DFT results

Calculations on an O atom (bonded to 2 Ga and 1 Zn; 3.23 Å from the defect) at an O vacancy (charge 0; the missing O was bonded to 1 Ga and 3 Zn; nearest metals Zn at 1.5 Å, Ga at 1.7 Å, Zn at 1.8 Å, Zn at 2.5 Å and Ga at 3.3 Å) in a-Ga-Zn-O (cation ratio Ga:Zn = 1:1) with DFT-r2SCAN (remark: not checked against measurements; a learned potential made the glass; with the core hole its sign may differ) yield an initial-state O 1s binding-energy shift (relative to its element's mean in the defect-free film) of 0.19 eV and an initial-state O 1s binding-energy shift (relative to the same atom without the defect) of -0.12 eV.
Calculations on the reaction HBr(g) → HBr(surface, split or whole) on clean (110) surface of rutile-phase TiO2 following HBr adsorption to a coverage of 0.9 molecules/nm² (periodic surface cell, 1.15 nm² in area) with RPBE//r2SCAN+rVV10 (remark: not checked against measurements; sensitive to the slab's thickness) yield a mean reaction energy (from zero up to this coverage) of -0.74 eV.
Calculations on a Ga atom (bonded to 4 O; 3.40 Å from the defect) at an O vacancy (charge 0; the missing O was bonded to 3 In and 1 Ga; nearest metals In at 2.1 Å, In at 2.1 Å, Ga at 2.2 Å, In at 2.4 Å and In at 2.6 Å) in amorphous In-Ga-Zn oxide (In:Ga:Zn = 3:1:1) with HSE06 on r2SCAN geometries (remark: such values missed their lab check; a learned potential made the glass; it may ionize in a larger cell) yield a quadrupole coupling C_Q of ⁷¹Ga of 35.5 MHz.
With DLPNO-CCSD(T)/CBS//B3LYP-D4 plus ωB97M-V/SMD solvation, we obtain for the breaking of the silicon-silicon bond in SiH(SiH3)2-SiH3 (a molecular model of silicon) by the NH2O⁻ ion in water (associative pathway, 3 additional explicit waters, etchant concentration 1 mol/L) (remark: this method missed its lab check) a Gibbs energy barrier at 25 °C (largest rise from the reactants or any minimum reached first) of 82.0 kJ/mol and a log10 of the Eyring rate per bond in s⁻¹ (25 °C, 1 mol/L of etchant) of -1.6.